Calculations on an O atom (bonded to 3 Ga; 2.81 Å from the defect) at interstitial H (charge -1; as a hydroxyl; nearest metals Zn at 2.4 Å, Ga at 2.5 Å, Ga at 2.5 Å, In at 2.7 Å and Zn at 3.2 Å) in amorphous InGaZnO4 with r2SCAN (remark: not checked against measurements; a learned potential made the glass; metals trap two of the electrons, and in HSE06 such forms are almost never as stable as charge +1; includes a lasting rearrangement of the glass; without the cell's charged background, about 0.2 eV higher per unit of positive charge; with the core hole its sign may differ) yield an initial-state O 1s core-level shift (CLS) from the mean O binding energy in the defect-free film of 0.00 eV and an initial-state O 1s core-level binding energy shift relative to the same atom in the defect-free structure of -0.04 eV.